PBEsol run on TiNb [P4/mmm], (110) surface, 9.7 Å film finished: surface energy = 2.18 J/m²
r2SCAN run on monoclinic Mo3Al8(100) surface [C2/m, monoclinic], 13.5 Å slab finished: mean distance to the nearest neighbour = 2.616 Å, distance between the film's outermost nuclei = 12.97 Å, shortest distance between two atoms = 2.540 Å
DD-RSH-CAM run on Ba4Ti3O10 [Fmm2], H substituting for O (site 2 of 4), 1 in 20 finished: calculated gap between filled and empty levels = 0.000 eV
r2SCAN run on hexagonal NbNi2Al [P63/mmc, hexagonal], V_Al^{×}, calculated in a cell of 32 atoms finished: mean outward shift of the defect site's first shell of neighbours = -0.041 Å, largest shift of a host atom = 0.042 Å
r2SCAN run on Al3C [R-3m], Ge substituting for Al (12-fold site), 1 in 21 finished: density of states within about 0.4 eV of the Fermi level = 0.209 states/eV per atom
r2SCAN run on CoSn2 [I4/mcm], Al substituting for Co, 1 in 8 finished: substitution energy = 0.44 eV
PBEsol run on triclinic CaAu10Ag2 [P-1, triclinic], Zn_Ag, 1/4 substitution finished: density of states within about 0.4 eV of the Fermi level = 0.278 states/eV per atom
BEEF-vdW run on cubic PtAg3 [Pm-3m, cubic], Lu_Pt, 1/8 substitution finished: density of states within about 0.4 eV of the Fermi level = 0.318 states/eV per atom
PBEsol run on orthorhombic Ag5In2Sn [Pmmm, orthorhombic], Ag_Sn^{×}, calculated in a cell of 32 atoms (remark: doubtful: the k-mesh, or the interpolation on it, may be too coarse) finished: density of states within about 0.4 eV of the Fermi level = 0.312 states/eV per atom
r2SCAN run on orthorhombic Hf2Cu3Ga [Fmmm, orthorhombic], V_Ga^{×}, 36-atom simulation cell, with respect to the elemental phases finished: formation energy = 2.31 eV
HISS+SOC run on LaC8 [P6/mmm], (10-11) surface, 9.5 Å film finished: density of states within about 0.2 eV of the Fermi level = 0.187 states/eV per atom
PBEsol run on RhCu8 [I4/mmm] finished: formation energy = 0.01 eV per atom
r2SCAN run on tetragonal Au3Ag12Cu [P4/mmm, tetragonal], Hg_Au (site 1 of 2), 1/6 substitution finished: lattice constant a = 4.128 Å, lattice constant c = 16.07 Å, mean distance from the doped site to its 12 nearest neighbours = 2.932 Å, change in volume per atom = 0.688 %
r2SCAN run on LiSnAs [R-3m], (10-11) surface, 14.4 Å film finished: ionization potential = 3.79 eV
PBEsol run on HfIr8 [I4/mmm] finished: lowest optical phonon at the zone centre (negative if imaginary) = 109.6 cm⁻¹
SevenNet-l3i5 (machine-learned potential) run on La4Ti2Zn2Bi3AsO4 [Fmm2] finished: formation energy = -1.69 eV per atom